F-43m InP(110) on I4mm BaSrTi2O6(110) [perovskite (100)] was studied in r2SCAN+rVV10, where its work of interfacial separation equals 0.746 J m⁻², its shortest film–substrate distance equals 2.23 Å and its potential step due to the interface dipole equals 0.179 eV.
Fm-3m CaSe(100) on I4/mmm Ba2SnO4(001) was studied in r2SCAN+rVV10, where its work of interfacial separation equals 1.02 J m⁻², its shortest film–substrate distance equals 2.54 Å and its potential step due to the interface dipole equals 2.49 eV.
a Pnma Sr2Si(001)/Fm-3m NaCl(100) junction was studied in r2SCAN+rVV10 with HSE06 band edges, where its valence band offset Ev(Sr2Si) − Ev(NaCl) equals 5.57 eV and its conduction band offset Ec(Sr2Si) − Ec(NaCl) equals -0.322 eV.
Within r2SCAN meta-GGA, GaTi3N2 (P63/mmc) (partner: Al(111), face: (0 0 1)) is found to have a W_adh with Al(111) (DFT, r²SCAN) of 4.24 J m⁻².
Within r2SCAN+rVV10, Pbca HfO2(011) covered by Fm-3m Pt(111) is found to have a shortest film–substrate distance of 2.02 Å and a potential step due to the interface dipole of 0.744 eV.
Within r2SCAN+rVV10 with HSE06 band edges, Fm-3m SrO(100) on I-43d Bi4Ge3O12(100) is found to have a valence band offset Ev(SrO) − Ev(Bi4Ge3O12) of 1.06 eV and a conduction band offset Ec(SrO) − Ec(Bi4Ge3O12) of 1.26 eV.
Within r2SCAN+rVV10, Amm2 BaTiO3(010) on I-42d CuBSe2(101) is found to have a work of interfacial separation of 1.01 J m⁻², a shortest film–substrate distance of 1.33 Å and a potential step due to the interface dipole of -1.46 eV.
the In0.125Ga0.875As–Al0.25Ga0.75As heterointerface, strained to AlP0.75Sb0.25 (001) was studied in HSE06 + SOC, where its conduction band offset Ec(Al0.25Ga0.75As) − Ec(In0.125Ga0.875As) equals 0.333 eV, its valence band offset Ev(In0.125Ga0.875As) − Ev(Al0.25Ga0.75As) equals 0.204 eV, its theoretical Eg(In0.125Ga0.875As) equals 1.10 eV and its theoretical Eg(Al0.25Ga0.75As) equals 1.63 eV.
Within r2SCAN+rVV10, Cmc21 K2S3(010) covered by I41/a CaWO4(001) is found to have a work of interfacial separation of 0.458 J m⁻², a shortest film–substrate distance of 2.75 Å and a potential step due to the interface dipole of 0.317 eV.
Within r2SCAN+rVV10, Fd-3m TiW(100) [bcc (100)] covered by I4/mcm Hf2Si(001) is found to have a work of interfacial separation of 4.76 J m⁻², a shortest film–substrate distance of 2.54 Å and a contact potential difference of 1.03 eV.
Within r2SCAN+rVV10, P63/mmc MoTe2(0001) covered by I-42d MgSiAs2(100) is found to have a work of interfacial separation of 0.385 J m⁻², a shortest film–substrate distance of 3.05 Å and a potential step due to the interface dipole of 0.173 eV.
a Bi2Te2S/SnS2 van der Waals heterostructure was studied in HSE06 with r2SCAN's spin-orbit shift, where its theoretical Eg(SnS2) equals 2.46 eV.